- cubic KNa₂Bi (Fm-3m): r2SCAN+rVV10 shear elastic modulus 14 GPa, E-modulus 35 GPa
- triclinic LiAgB₂O₄ (P-1): r2SCAN+rVV10 shear elastic modulus 26 GPa, E-modulus 70 GPa
- tetragonal Ni₄BeB (P4/nbm): r2SCAN shear elastic modulus 102 GPa, E-modulus 268 GPa
- trigonal MnP₉F₂ (P-3m1): r2SCAN+rVV10 shear elastic modulus 28 GPa, E-modulus 67 GPa